* MgCp2 adsorbed on α-cristobalite SiO2(101) with 4.9 Si-CH3 per nm², not dissociated, surface concentration 0.61E14 cm-2: RPBE-D3//r2SCAN+rVV10 (remark: not checked against measurements) electronic adsorption energy ΔE_ads, exothermic negative -0.49 eV
* VSi2 [P6222], (10-10)-oriented surface, outer planes as cut: V2/Si/Si2/V at depths of 0.0/0.7/1.3/2.0 Å: rev-vdW-DF2 (remark: not checked against measurements) WF 4.0 eV; vs measured: VSi2 (P6222): work function = 3.2 eV (298 K)